First-principles data

| Crystal | Symmetry | Method | Mean on-site force constant Φii of In [N/m] | Mean on-site force constant Φii of Ga [N/m] | Mean on-site force constant Φii of V [N/m] | Mean on-site force constant Φii of F [N/m] |
|---|---|---|---|---|---|---|
| InGaVF6 (indium gallium vanadium fluoride) | P312 | r2SCAN+U | 23 | 358 | 250 | 118 |